{"formula": "amorphous SiO2 film surface with an areal OH density of 4.1/nm²", "case": "bis(ethylbenzene)molybdenum adsorbed on a full inhibitor layer of trimethoxy(propyl)silane (bound by Si(nPr)(OMe)3 + H* → SiC5H13O2* + CH4O; 2.8 per nm²), 10 Pa gas pressure, 1.45 nm² cell", "xc": "transition-state theory on optB88-vdW//r2SCAN+rVV10", "remark": "not checked against measurements; one patch of a glass that a learned potential made; the slab has a lower form; with estimated vibrations", "log10 θeq of the intact molecule at 250 °C, neglecting reactions": -6.2}
{"formula": "a-Si3N4 with an areal density of 4.3 per nm² for NH2 and 4.3 per nm² for NH", "case": "C6H6 adsorbed, 10 Pa gas pressure, 1.16 nm² cell", "xc": "transition-state theory on r2SCAN+rVV10", "remark": "not checked against measurements; one patch of a glass that a learned potential made; the slab has a lower form", "log10 θeq of the intact molecule at 250 °C, neglecting reactions": -6.5}
{"formula": "bare W(110)", "case": "isopropoxodimethylaluminium adsorbed on a full inhibitor layer of (dimethylamino)trimethylsilane (bound by SiMe3(NMe2) → SiC5H14N* + ½ H2; 2.0 per nm²), 1.48 nm² cell, gas at 10 Pa", "xc": "transition-state theory on optB88-vdW//r2SCAN+rVV10", "remark": "not checked against measurements; with estimated vibrations", "log10 θeq of the intact molecule at 250 °C, neglecting reactions": -7.8}
{"formula": "bare ruthenium(0001)", "case": "tetraisopropoxohafnium adsorbed on a full inhibitor layer of aniline (bound by aniline → C6H6N* + ½ H2; 1.9 per nm²), less one molecule per cell,, 10 Pa gas pressure, 1.57 nm² cell", "xc": "transition-state theory on optB88-vdW//r2SCAN+rVV10", "remark": "not checked against measurements; with estimated vibrations", "log10 θeq of the intact molecule at 250 °C, neglecting reactions": 0.0}
{"formula": "clean TiN(100) surface", "case": "MoCl5 adsorbed on a full inhibitor layer of butanethiol (bound by BuSH → C4H9S* + ½ H2; 5.6 per nm²), 10 Pa gas pressure, 1.78 nm² cell", "xc": "transition-state theory on r2SCAN+rVV10", "remark": "not checked against measurements; the adsorbed precursor is ionized, so this holds only at about one per cell; the reference layer relaxed to a lower form; with estimated vibrations", "log10 θeq of the intact molecule at 400 °C, neglecting reactions": -6.2}
{"formula": "amorphous Al2O3 film surface with an areal OH density of 7.2/nm²", "case": "HfCl4 adsorbed on a full inhibitor layer of bis(dimethylamino)dimethylsilane (bound by SiMe2(NMe2)2 + H* → SiC4H12N* + C2H7N; 1.8 per nm²), 10 Pa gas pressure, 1.11 nm² cell", "xc": "transition-state theory on rev-vdW-DF2//r2SCAN+rVV10", "remark": "not checked against measurements; one patch of a glass that a learned potential made; the slab has a lower form; with estimated vibrations", "log10 θeq of the intact molecule at 250 °C, neglecting reactions": -5.8}
{"formula": "bare copper(111)", "case": "MoO2Cl2 adsorbed on a full inhibitor layer of butylphosphonic acid (bound by BuPO3H2 → PC4H10O3* + ½ H2; 5.4 per nm²), 10 Pa gas pressure, 1.48 nm² cell", "xc": "transition-state theory on rev-vdW-DF2//r2SCAN+rVV10", "remark": "not checked against measurements; with estimated vibrations", "log10 θeq of the intact molecule at 400 °C, neglecting reactions": -11.1}
{"formula": "bare amorphous HfO2 substrate", "case": "tetrakis(ethylmethylamido)hafnium adsorbed, 10 Pa gas pressure, 1.19 nm² cell", "xc": "transition-state theory on r2SCAN+rVV10", "remark": "crowded by its periodic images; one patch of a glass that a learned potential made; the adsorbed molecule has a nearly broken bond", "log10 θeq of the intact molecule at 250 °C, neglecting reactions": 0.0}